{"formula": "MnPd8V2(001) surface", "sg": "C2/m", "case": "11.7 Å film", "xc": "r²SCAN", "surface energy σ [J m-2]": 1.92}
{"formula": "LN-type O3SnZn", "case": "Ge replacing O, 1 in 24", "xc": "HSE", "calculated largest spacing between adjacent energy levels near the Fermi level [eV]": 1.616, "calculated ε(lowest unoccupied) − ε(highest occupied) [eV]": 1.103, "measured": "undoped O3SnZn (R3c): band gap = 3.4 eV"}
{"formula": "Ca4Se3(10-11) surface", "sg": "R-3m", "case": "10.6 Å film", "xc": "HSE", "remark": "doubtful: it includes the strain energy of another functional's geometry", "surface energy σ [J m-2]": 0.92}
{"formula": "AsCd4P2Rb", "sg": "R-3m", "xc": "SG4", "polycrystalline shear modulus in the Voigt-Reuss-Hill approximation [GPa]": 22.48, "Young's modulus (Voigt–Reuss–Hill average) [GPa]": 57.40, "elastic tensor component C11 [GPa]": 87.50, "elastic tensor component C12 [GPa]": 37.63, "elastic tensor component C13 [GPa]": 22.55}
{"formula": "BaGa6Pd", "sg": "P4/mmm", "case": "Li replacing Pd, 1 in 4", "xc": "r²SCAN", "lattice parameter along the a axis [Å]": 4.503, "cell parameter along the c axis [Å]": 8.011, "mean dopant-site bond length (CN = 8) [Å]": 2.628, "ΔV_atom/V_atom [%]": 0.577}
{"formula": "Ag4Au5", "sg": "I4/mmm", "case": "neutral Ag-site vacancy, 27-atom cell", "xc": "r²SCAN", "DOS within ~0.4 eV of E_F [states/eV per atom]": 0.251}
{"formula": "FeNiPt2", "sg": "P4/mmm", "case": "Al replacing Ni, 1 in 8", "xc": "r²SCAN", "DOS within ~0.4 eV of E_F [states/eV per atom]": 0.652, "spin polarization near the Fermi level [%]": -61.05, "net spin magnetisation per cell [μ_B]": 39.56, "highest spin moment of any atom [μ_B]": 3.500}
{"formula": "La2Ir5Ni5", "sg": "Pmmm", "case": "Pt substituting for Ir (next to 4 Ir and 4 Ni), 1 in 10", "xc": "GGA-PBEsol", "substitutional energy [eV]": -0.42}
{"formula": "La4Zn4SiGe3", "sg": "C2", "xc": "HSE", "volume [Å³ per atom]": 23.0}
{"formula": "NaTi5Se8", "sg": "C2/m", "xc": "r2SCAN+SOC", "DOS within ~0.4 eV of E_F [states/eV per atom]": 0.668}
{"formula": "S8V5", "sg": "C2/m", "case": "Zn replacing S (site 2 of 3), 1 in 16", "xc": "HSE", "calculated largest spacing between adjacent energy levels near the Fermi level [eV]": 0.354, "calculated ε(lowest unoccupied) − ε(highest occupied) [eV]": 0.354, "net spin magnetisation per cell [μ_B]": 20, "highest spin moment of any atom [μ_B]": 2.270}
{"formula": "CdInSbSe", "sg": "R3m", "case": "(11-20) surface, 13.4 Å film", "xc": "TASK", "IP [eV]": 5.12}